According to PBEsol, InGeSb [P6_3mc, no. 186] has an elastic constant C33 of 64.76 GPa, an elastic constant C44 of 25.62 GPa, a Poisson's ratio (Hill average) of 0.310, a longitudinal speed of sound in a polycrystal of 3.208 km/s, a transverse speed of sound in a polycrystal of 1.682 km/s and an elastic Debye temperature of 189.8 K.
At the PBEsol level, Ag2CuPbTe4 [I-42m] shows an elastic constant C33 of 57.56 GPa, an elastic constant C44 of 16.94 GPa, a Poisson's ratio (Hill average) of 0.398, a longitudinal speed of sound in a polycrystal of 3.057 km/s, a transverse speed of sound in a polycrystal of 1.259 km/s and an elastic Debye temperature of 135.6 K.
According to HSE06, LaAuIn5 [P4/mmm] has an elastic constant C33 of 104.9 GPa, an elastic constant C44 of 20.06 GPa, a Poisson's ratio (Hill average) of 0.306, a longitudinal speed of sound in a polycrystal of 3.364 km/s, a transverse speed of sound in a polycrystal of 1.777 km/s and an elastic Debye temperature of 200.7 K.
At the PBEsol level, Au2ScHgSi2 [P-6m2, no. 187] shows an elastic constant C33 of 127.4 GPa, an elastic constant C44 of 35.51 GPa, a Poisson's ratio (Hill average) of 0.333, a longitudinal speed of sound in a polycrystal of 3.897 km/s, a transverse speed of sound in a polycrystal of 1.951 km/s and an elastic Debye temperature of 249.2 K.
According to PBEsol, CaAg5Ga [I-4m2] has an elastic constant C33 of 158.2 GPa, an elastic constant C44 of 14.82 GPa, a Poisson's ratio (Hill average) of 0.394, a longitudinal speed of sound in a polycrystal of 3.693 km/s, a transverse speed of sound in a polycrystal of 1.543 km/s and an elastic Debye temperature of 196.4 K.
According to HSE06, Al3Pt4La [R-3m, no. 166] has an elastic constant C33 of 185.5 GPa, an elastic constant C44 of 60.92 GPa, a Poisson's ratio (Hill average) of 0.305, a longitudinal speed of sound in a polycrystal of 4.365 km/s, a transverse speed of sound in a polycrystal of 2.313 km/s and an elastic Debye temperature of 295.6 K.
At the PBEsol level, Ta5As2P3 [P-6m2] shows an elastic constant C33 of 420.6 GPa, an elastic constant C44 of 206.9 GPa, a Poisson's ratio (Hill average) of 0.242, a longitudinal speed of sound in a polycrystal of 5.616 km/s, a transverse speed of sound in a polycrystal of 3.278 km/s and an elastic Debye temperature of 429.0 K.
At the PBEsol level, ZnY2 [P4/mmm] shows an elastic constant C33 of 72.07 GPa, an elastic constant C44 of 37.65 GPa, a Drude plasma energy (mean over directions) of 2.808 eV, a Drude plasma energy (in the basal plane) of 3.090 eV, a Drude plasma energy (along c) of 2.134 eV and a resistivity times mean free path, ρλ (mean over directions) of 17.09 10⁻¹⁶ Ω m².
According to PBEsol, O3-CoNaO2 has an elastic constant C33 of 228.3 GPa, an elastic constant C44 of 76.66 GPa, a Poisson's ratio (Hill average) of 0.246, a longitudinal speed of sound in a polycrystal of 7.366 km/s, a transverse speed of sound in a polycrystal of 4.274 km/s and an elastic Debye temperature of 672.1 K.
According to rVV10, GeSc4STe6 [P-3m1, no. 164] has an elastic constant C33 of 51.41 GPa, an elastic constant C44 of 14.82 GPa, a Poisson's ratio (Hill average) of 0.260, a longitudinal speed of sound in a polycrystal of 3.448 km/s, a transverse speed of sound in a polycrystal of 1.963 km/s and an elastic Debye temperature of 212.4 K.
According to rVV10, Zr2SSe2Te [P3m1] has an elastic constant C33 of 41.44 GPa, an elastic constant C44 of 6.95 GPa and a Poisson's ratio (Hill average) of 0.279.
At the PBEsol level, Y3CuAl3Sn2 [P-62m] shows an elastic constant C33 of 144.8 GPa, an elastic constant C44 of 67.52 GPa, a Poisson's ratio (Hill average) of 0.251, a longitudinal speed of sound in a polycrystal of 5.041 km/s, a transverse speed of sound in a polycrystal of 2.907 km/s and an elastic Debye temperature of 346.9 K.
According to HSE06, Ag4SrP2 [R-3m, no. 166] has an elastic constant C33 of 99.40 GPa, an elastic constant C44 of 24.18 GPa, a Poisson's ratio (Hill average) of 0.327, a longitudinal speed of sound in a polycrystal of 3.898 km/s, a transverse speed of sound in a polycrystal of 1.978 km/s and an elastic Debye temperature of 243.2 K.
According to revPBE0, SnGeHfO6 [P312, no. 149] has an elastic constant C33 of 277.2 GPa, an elastic constant C44 of 121.3 GPa, a Poisson's ratio (Hill average) of 0.280, a longitudinal speed of sound in a polycrystal of 6.823 km/s, a transverse speed of sound in a polycrystal of 3.771 km/s and an elastic Debye temperature of 558.4 K.
When VC0.5 (alloy, orthorhombic, Pbcn) is measured, the Debye temperature is 490 K (calorimetric). According to HSE06, epsilon-Fe2N-type V2C has an elastic constant C33 of 503.2 GPa, an elastic constant C44 of 141.3 GPa, a Poisson's ratio (Hill average) of 0.296, a longitudinal speed of sound in a polycrystal of 8.799 km/s, a transverse speed of sound in a polycrystal of 4.736 km/s and an elastic Debye temperature of 717.6 K.
According to PBEsol, AgNa2LiI4 [I-42m, no. 121] has an elastic constant C33 of 20.30 GPa, an elastic constant C44 of 1.46 GPa, a highest zone-centre vibration of the computed cell of 268.6 cm⁻¹, an energy of mixing from LiAg3I4 and LiNa3I4 in the I-42m structure of 7.230 meV/atom, a Poisson's ratio (Hill average) of 0.436 and a longitudinal speed of sound in a polycrystal of 2.224 km/s.
At the PBEsol level, ordered In0.2Ga0.8As0.2Sb0.8 [R3m, no. 160] shows an elastic constant C33 of 104.8 GPa, an elastic constant C44 of 25.75 GPa, a Poisson's ratio (Hill average) of 0.268, a Vickers hardness (empirical estimate) of 4.255 GPa, a longitudinal speed of sound in a polycrystal of 3.998 km/s and a transverse speed of sound in a polycrystal of 2.251 km/s.
At the r²SCAN level, Al2SbBi [P-4m2, no. 115] shows an elastic constant C33 of 77.55 GPa, an elastic constant C44 of 37.38 GPa, a Poisson's ratio (Hill average) of 0.256, a longitudinal speed of sound in a polycrystal of 4.154 km/s, a transverse speed of sound in a polycrystal of 2.380 km/s and an elastic Debye temperature of 251.1 K.
At the PBEsol level, BaLa2InN [P4/mmm] shows an elastic constant C33 of 103.3 GPa, an elastic constant C44 of 26.17 GPa, a Drude plasma energy (mean over directions) of 3.107 eV, a Drude plasma energy (in the basal plane) of 3.222 eV, a resistivity times mean free path, ρλ (mean over directions) of 21.22 10⁻¹⁶ Ω m² and a resistivity times mean free path, ρλ (along c) of 24.22 10⁻¹⁶ Ω m².
According to PBEsol, GaNbHfC [P-3m1, no. 164] has an elastic constant C33 of 283.2 GPa, an elastic constant C44 of 123.2 GPa, a Poisson's ratio (Hill average) of 0.220, a longitudinal speed of sound in a polycrystal of 5.764 km/s, a transverse speed of sound in a polycrystal of 3.454 km/s and an elastic Debye temperature of 461.1 K.
At the PBEsol level, Nb4B2SnSb [P-6m2] shows an elastic constant C33 of 277.3 GPa, an elastic constant C44 of 143.0 GPa, a Poisson's ratio (Hill average) of 0.260, a longitudinal speed of sound in a polycrystal of 6.022 km/s, a transverse speed of sound in a polycrystal of 3.432 km/s and an elastic Debye temperature of 449.8 K.
According to rVV10, Zn2OCl2 [P-3m1, no. 164] has an elastic constant C33 of 50.50 GPa, an elastic constant C44 of 8.06 GPa and a Poisson's ratio (Hill average) of 0.405.
According to PBEsol, CsZn4Bi3 [P4/mmm] has an elastic constant C33 of 25.48 GPa, an elastic constant C44 of 4.73 GPa, a Poisson's ratio (Hill average) of 0.403, a longitudinal speed of sound in a polycrystal of 2.056 km/s, a transverse speed of sound in a polycrystal of 0.829 km/s and an elastic Debye temperature of 91.25 K.
According to PBEsol, AlZn2KO4 [I-42m, no. 121] has an elastic constant C33 of 92.29 GPa, an elastic constant C44 of 54.77 GPa, a Poisson's ratio (Hill average) of 0.326, a longitudinal speed of sound in a polycrystal of 6.112 km/s, a transverse speed of sound in a polycrystal of 3.106 km/s and an elastic Debye temperature of 448.4 K.